Calculated properties

* BaGe₂F₆ in C2/c, valence-band holes: HSE06 with spin–orbit coupling Seebeck coefficient S at T = 600 K and doping concentration 1e+18 cm⁻³ 699 uV/K, Seebeck coefficient S at T = 600 K and doping concentration 1e+19 cm⁻³ 500 uV/K, Seebeck coefficient S at T = 600 K and doping concentration 1e+20 cm⁻³ 304 uV/K, Seebeck coefficient S at T = 600 K and doping concentration 1e+21 cm⁻³ 122 uV/K
* Cs₂NaVO₄ in P2₁/m, valence-band holes: r²SCAN with spin–orbit coupling (remark: The holes are so heavy that they may hop rather than move in bands, which the calculation assumes) Seebeck coefficient S at T = 600 K and doping concentration 1e+18 cm⁻³ 870 uV/K, Seebeck coefficient S at T = 600 K and doping concentration 1e+19 cm⁻³ 672 uV/K, Seebeck coefficient S at T = 600 K and doping concentration 1e+20 cm⁻³ 473 uV/K, Seebeck coefficient S at T = 600 K and doping concentration 1e+21 cm⁻³ 275 uV/K